DFT results

Y2CuTe (Cmcm) was studied in r2SCAN+rVV10, where its volume equals 25 Å³ per atom. Ru3Ir7 (C2/m) was studied in RPBE, where its RPBE-calculated nitrogen adsorption energy ΔE_N* equals -0.46 eV. Within r2SCAN, NiPdGe2 (Pmc2_1) is found to have an E_f of -0.3 eV atom⁻¹. Within r2SCAN, LaPd2Zn2 (I4/mmm) is found to have an E_f of -0.7 eV atom⁻¹. Co2Si-type Sr2Ge was studied in r2SCAN+rVV10, where its E_f equals -0.7 eV atom⁻¹. TiNb2C3(010) (Immm) was studied in RPBE (remark: on (010), next to C and Ti), where its dissociative adsorption barrier of gas-phase H2 (RPBE) equals 0.81 eV, its ETS for H2 dissociation in RPBE equals 0.81 eV and its final-state energy EFS for H2 dissociation (adjacent fragments, RPBE) equals 0.77 eV. Hf2Fe3Ir(10-10) (P6_3/mmc) was studied in RPBE (remark: on (10−10), with the saddle 0.52 eV below the gas), where its dissociative adsorption barrier of gas-phase H2O (RPBE) equals 0.00 eV. Within r2SCAN+rVV10, a neutral Ag vacancy in Ag2In2Te3S (C2) (Ag-rich) is found to have an E_f of 0.5 eV. ThNbN3 (Cmcm) was studied in r2SCAN, where its minimum site-exchange energy of two unlike atoms equals 2.67 eV. Within r2SCAN, the (131) surface of Y2Ni9Ga (Cmmm) is found to have an E_surf of 2.1 J/m^2. Within HSE06, K3Ag(ClO4)4 (Pm) (no spin) is found to have an E_f of -0.5 eV atom⁻¹. Within HSEsol, MnIn15Te8S16 (Cm) is found to have a volume of 31 Å³ per atom.